DFT results

rutile HfO$_2$ (P4$_2$/mnm) / PBEsol / formation energy per atom -3.61 eV atom⁻¹; vs measured: HfO2 (phase not stated): formation enthalpy = -1147.7 kJ/mol